Calculated properties

Crystal  Symmetry  Case  Theory  Remark  Result
yttrium copper arsenide YCu$_4$As$_2$  P4$_2$/mnm  (100) facet, 3.7-Å-thick slab  rMS-RPBEl  -  average DOS within approximately ±0.2 eV of the Fermi level 0.443 states/eV per atom
intermetallic BaZn$_2$Bi$_2$ (100)  I4/mmm  7.5-Å-thick slab  SOGGA  doubtful: it includes the strain energy of another functional's geometry  specific surface energy 0.52 J/m^2
Cs2SbOF5  I4mm  (100) surface, 12.6 Å film  r2SCAN+D3(BJ)  -  specific surface energy 0.20 J/m^2
CdHg$_2$STe$_2$ (100)  Cmc2$_1$  13.3-Å-thick slab  TASK  -  electron affinity (EA) 3.96 eV